Calculated properties

RPBE ΔSCF on r²SCAN+rVV10 geometries predicts that a surface Co atom (bonded to H and 9 Co, and to Ge of the adsorbate; 0.1 Å above the adsorbate-free surface's top heavy atom; one of 2 alike) beside the adsorbed product of the step GeH4 → GeH3* + H* on clean Co(0001) surface (coverage 1.19 per nm²) (remark: its lab check passed, but had no case like this; the product may have lower forms; about the mean of a spin-split line) has a Co 2p3/2 BE shift from the substrate signal of -0.01 eV.